Computed values

r2SCAN+D3(BJ) gives HgGaAlTeS$_2$Se (P1) (remark: doubtful: it includes the strain energy of another functional's geometry) a ΔE$_f$ of -0.7 eV per atom. LDA gives In$_3$Ga$_2$P$_4$Sb (R3m) (remark: doubtful: it includes the strain energy of another functional's geometry) a ΔE$_f$ of -0.2 eV per atom. r2SCAN+D3(BJ) predicts that CaLaAsTe (R3m) has a computed E$_g$ (direct) of 1.624 eV. PBEsol predicts that SnSi$_6$C (P3m1) (at 5 GPa) has a relative volume variation of -4.981 %.